C2H5* on CH2CHCH2-precovered Ir(111), 2.9 CH2CHCH2 nm⁻², cell cross-section 1.03 nm^2 by RPBE//rev-vdW-DF2 (remark: the same calculation in rev-vdW-DF2 missed its lab check on clean surfaces) → formation energy (against CH4(g) and H2(g)) 2.25 eV, change in adsorption energy from the clean surface (positive if weaker) 0.67 eV
CH2OH* on CH2CHCH2-precovered Ru(0001), 2.9 CH2CHCH2 nm⁻², cell cross-section 1.02 nm^2 by optB88-vdW//rev-vdW-DF2 (remark: the same calculation in rev-vdW-DF2 missed its lab check on clean surfaces) → formation energy (against CH4(g), H2O(g) and H2(g)) 0.98 eV, change in adsorption energy from the clean surface (positive if weaker) 0.16 eV